compound  space group  functional  variation of the optical absorption onset with polarisation [eV]  high-frequency dielectric constant ε_∞ in the independent-particle approximation  theoretical maximum solar cell efficiency for a film 500 nm thick [%]  optical absorption coefficient α at 589 nm [per μm]
InTeBr  P3m1, No. 156  r2SCAN+rVV10 with independent particles and HSE06's gap  0.54  5.81  15.1  0.00